Calculated properties

- hcp Tc in No. 194, (10-10) face, thickness t = 14.1 Å: PET-OMat-S (machine-learned potential) surface energy γ 2.6 J/m2
- tetragonal VWMo2Si8 in No. 119, neutral Si vacancy defect (Va_Si) (next to 2 Mo, 5 Si, 2 V and 1 W), 24-site supercell, all Δμ = 0 relative to the elemental phases: DFT-PBE defect formation energy 2.9 eV